Simulation summary

According to r²SCAN+rVV10, a surface Co atom (bonded to 9 Co, and to Cl of the adsorbate; 0.1 Å above the adsorbate-free surface's top heavy atom; one of 6 alike) beside reacted AlMeCl2 (split into CH3Al (on Co) and 2 × Cl (on Co)) on clean Co(0001) surface (adsorbate coverage of 1.19 per nm²) (remark: other products may be lower) has a smallest bond length d(Co–Co) of 2.41 Å, a largest bonded Co–Co distance of 2.56 Å and a Co(surface)-Cl(adsorbate) bond distance of 2.34 Å.